{"formula": "monoclinic HfO2", "sg": "P21/c, No. 14", "case": "defect pair of a Nb dopant on a Hf site and a Sr dopant on a Hf site, charge 0, spin 1/2, about C1 symmetry, nucleus: Sr with 7 O at 2.33 to 2.47 Å, part of the defect, 2.37 Å from the atom with the most spin", "xc": "r²SCAN on HSE06 geometries", "remark": "this charge is never the stable one", "site spin magnetisation (Voronoi-cell integration) [electrons]": 0.017}
{"formula": "4H-SiC", "case": "defect pair of a Mg dopant on a Si site and a P dopant on a C site, 4H polytype, charge +1, spin 1, on the quasi-cubic site of C and the quasi-cubic site of Si, about Cs symmetry, nucleus: P with 3 Si at 2.14 to 2.16 Å and 1 Mg at 2.36 Å, part of the defect, 3.19 Å from the atom with the most spin", "xc": "r²SCAN on HSE06 geometries", "site spin magnetisation (Voronoi-cell integration) [electrons]": 0.119}